Simulation summary

At the rev-vdW-DF2 level, CH3CHCH2_ads on molybdenum (111) shows a change in zero-point vibrational energy (ZPVE) upon adsorption of -0.04 eV, a Bader charge on the adsorbate (net) of -0.74 e, an adsorption-induced work function change at a coverage of one adsorbate per 1.2 nm² of -0.31 eV and an ω_max of the adsorbate (harmonic) of 2985 1/cm.